{"compound": "Ga2NP", "space_group": "P3m1", "method": "RPBE", "density of states within about 0.2 eV of the Fermi level [states/eV per atom]": 0.067}
{"compound": "θ-TaN", "space_group": "P-6m2", "system": "+1.6% uniaxial strain along [1-100]", "method": "r2SCAN+SOC", "density of states within about 0.2 eV of the Fermi level [states/eV per atom]": 0.017}
{"compound": "TiNbGe2Si2", "space_group": "F222", "system": "+2% uniaxial strain along [010]", "method": "revPBE", "density of states within about 0.2 eV of the Fermi level [states/eV per atom]": 0.290}
{"compound": "Nb2V2CN3", "space_group": "Imm2", "method": "GGA-PBE", "density of states within about 0.2 eV of the Fermi level [states/eV per atom]": 0.498}